DFT results

Sc2In3N5 [R3m]
functional: r2SCAN+D3(BJ)-ATM+SOC
effective mass of electrons: 0.18 m₀

TiCoNi4Al4(010) surface [Cm], 4.1 Å thin film
functional: r2SCAN+rVV10
workfunction: 4.82 eV

VNi3 [P6_3/mmc]
functional: HISS
calculated band-gap energy: 0.00 eV

Mg3CdZn3O7 [R3m], point defect Va_{Zn}× (site 3 of 3), 42-atom simulation cell
functional: HSE06 hybrid DFT
calculated largest E_g near the Fermi energy: 1.154 eV
total spin moment m_s of the cell: 2 μB
highest spin moment of any atom: 0.460 μB

YCu4Ga8 [C2/m]
functional: r2SCAN+rVV10
mean density of states in a window of roughly ±0.4 eV centred on E_F: 0.262 states/eV per atom

Hf5NbRh4(110) surface [P4/mmm], 9.3 Å thin film
functional: HSE06 hybrid DFT
mean density of states in a window of roughly ±0.2 eV centred on E_F: 0.534 states/eV per atom

Fe3CoNi6 [P2_1/m]
functional: MEAM (force field)
cell volume per atom: 11.3 Å^3/atom

Ti2Al [Pnma]
functional: r2SCAN meta-GGA
cell parameter a: 5.157 angstrom
lattice constant b: 4.549 angstrom
unit-cell edge length c: 8.453 angstrom
volumetric mass density: 4.111 g/cm^3
mean nearest-neighbour distance: 2.777 angstrom
smallest interatomic separation: 2.776 angstrom

Zr2Ni2Au [P4/mbm]
functional: PBEsol+DMFT
largest paramagnetic-state d-shell local moment at long times: 0.000 μB
maximum short-time (τ = 0) d-shell moment: 1.031 μB
quasiparticle mass enhancement: 1.080

TiNb2Si6(001) surface [C222], 19.7 Å thin film
functional: r2SCAN meta-GGA
workfunction: 3.99 eV

HfTaNb [I4mm]
functional: rVV10
mean density of states in a window of roughly ±0.2 eV centred on E_F: 1.352 states/eV per atom
Fermi velocity averaged over the Fermi surface: 3.647 10⁵ m/s

NbF4 [I4/mmm], atomically thin sheet, layer count 1
functional: optPBE-vdW
E_f: -3.01 eV atom⁻¹

NbWMo2Te8 [Pm]
functional: r2SCAN+D3(BJ)
mean density of states in a window of roughly ±0.4 eV centred on E_F: 0.327 states/eV per atom

BeHgS2(110) surface [I-42d], 7.7 Å thin film
functional: TASK
calculated band-gap energy: 3.02 eV

Ru2Rh3Pt4(100) surface [C2/m], 5.5 Å thin film
functional: HSEsol
remark: doubtful: it includes the strain energy of another functional's geometry
surface energy σ: 3.20 J m⁻²

PuRu(110) surface [Pm-3m], 9.4 Å thin film
functional: PBEsol+SOC
remark: doubtful
mean density of states in a window of roughly ±0.2 eV centred on E_F: 2.645 states/eV per atom
highest spin moment of any atom: 4.649 μB
magnitude of the largest atomic orbital magnetic moment: 2.251 μB

HfTiSi(010) surface [Pnma], 9.1 Å thin film
functional: MACE-MPA-0 (machine-learned potential)
surface energy σ: 2.14 J m⁻²

2H-TaS2, point defect Bi_{Ta}, 12.5% Bi doping
functional: r2SCAN meta-GGA
remark: doubtful: the cells may differ in a second way, such as a distortion that only some of them made, so their differences needn't come from the stated change
mean density of states in a window of roughly ±0.4 eV centred on E_F: 0.450 states/eV per atom

Ga2MnWO8 [Cmmm], neutral O interstitial, 24-atom cell
functional: r2SCAN+rVV10
total spin moment m_s of the cell: 6 μB
highest spin moment of any atom: 2.593 μB

Ge3Si5 [P2/m], point defect Sb_{Si} (site 3 of 5), sublattice concentration 1/20
functional: SG4
substitution energy E_sub: 0.80 eV

Pd2CuAs [Fm-3m]
functional: GGA-PBEsol
mean density of states in a window of roughly ±0.4 eV centred on E_F: 0.423 states/eV per atom

Bi2Pt2O7 [Fd-3m], As substituting for Bi, 1 in 8
functional: HSE06 hybrid DFT
substitution energy E_sub: 0.25 eV

BaLaNSe [Pca2_1]
functional: SOGGA
remark: doubtful: it includes the strain energy of another functional's geometry
E_f: -1.56 eV atom⁻¹

Ba2CaSeO6 [Fm-3m], (110) surface, 11.5 Å film
functional: HSE06 hybrid DFT
calculated smallest direct gap: 3.366 eV

Zr2SSeTe2 [Pm], atomically thin sheet, layer count 1
functional: DFT-LDA
remark: doubtful
workfunction: 5.09 eV

GeSi7C2 [R3m], point defect Va_{C}× (next to 3 Ge and 1 Si), 30-atom simulation cell
functional: TM
mean density of states in a window of roughly ±0.4 eV centred on E_F: 0.174 states/eV per atom

MgZnSe2(010) surface [Pmc2_1], 21.3 Å thin film
functional: r2SCAN meta-GGA
calculated smallest direct gap: 2.566 eV

FeCoPdNi [P4mm]
functional: PBEsol+DMFT
largest paramagnetic-state d-shell local moment at long times: 2.562 μB
maximum short-time (τ = 0) d-shell moment: 2.798 μB

SrCa5S6 [C2/m]
functional: HSE06 hybrid DFT
E_f: -2.32 eV atom⁻¹

D022 VPd3
functional: r2SCAN+D3(BJ)-ATM
mean density of states in a window of roughly ±0.4 eV centred on E_F: 0.880 states/eV per atom
spin polarisation near the Fermi level: 36.72 %
highest spin moment of any atom: 1.368 μB

ScGaMgO4 [R3m], Li substituting for Mg, 1 in 4
functional: MACE-MPA-0 (machine-learned potential)
substitution energy E_sub: 2.39 eV

Sc2Ti2CBi2, (001) film, about 15 Å thick (on the ordered crystal's own axes), with Hf for the outermost Sc
functional: BLYP
mean density of states in a window of roughly ±0.2 eV centred on E_F: 0.706 states/eV per atom